Simulation summary

We ran r2SCAN on amorphous silicon aluminum lithium oxide (Si$_{0.62}$Al$_{0.26}$Li$_{0.12}$O$_{1.69}$) (remark: a learned potential made the glass) and found that its total dielectric constant (electronic + ionic) is 5.19.

When amorphous Hf87Ti13 oxide is calculated with r2SCAN (remark: a learned potential made the glass), the total dielectric constant (electronic + ionic) is 20.5.

We ran r2SCAN on amorphous Se-Si-Sn (36 at.% Si and 12 at.% Sn, balance Se) (remark: a learned potential made the glass) and found that its total dielectric constant (electronic + ionic) is 13.0.

We ran r2SCAN on amorphous SiC$_{0.806}$N$_{0.972}$ (2.756 g/cc) (remark: a learned potential made the glass) and found that its total dielectric constant (electronic + ionic) is 9.41.

We ran r2SCAN on amorphous hafnium zirconium lanthanum oxide (Hf$_{0.58}$Zr$_{0.23}$La$_{0.19}$O$_{1.905}$) (remark: a learned potential made the glass) and found that its total dielectric constant (electronic + ionic) is 21.5.

We ran r2SCAN on amorphous Si54Zn34B12 oxide (remark: a learned potential made the glass) and found that its total dielectric constant (electronic + ionic) is 6.03.

We ran r2SCAN on amorphous Si71P18Y11 oxide (remark: a learned potential made the glass) and found that its total dielectric constant (electronic + ionic) is 5.10.

When amorphous HfLaON (30.5 at.% Hf, 5.8 at.% La, 51.6 at.% O and 12.1 at.% N) is calculated with r2SCAN (remark: a learned potential made the glass), the total dielectric constant (electronic + ionic) is 21.1.

We ran r2SCAN on amorphous Se-Si-Ge-Te (27 at.% Si, 25 at.% Ge and 18 at.% Te, balance Se) (remark: a learned potential made the glass) and found that its total dielectric constant (electronic + ionic) is 13.4.

We ran r2SCAN on amorphous silicon calcium boron yttrium oxide (Si$_{0.5}$Ca$_{0.26}$B$_{0.13}$Y$_{0.11}$O$_{1.62}$) (remark: a learned potential made the glass) and found that its total dielectric constant (electronic + ionic) is 7.84.

When amorphous Si$_{0.712}$C$_{0.288}$:H (34 at.% H, 2.219 g/cc) is calculated with r2SCAN (remark: a learned potential made the glass), the total dielectric constant (electronic + ionic) is 9.64.

When amorphous Zn43Si30In19Al8 oxide is calculated with r2SCAN (remark: a learned potential made the glass), the total dielectric constant (electronic + ionic) is 9.89.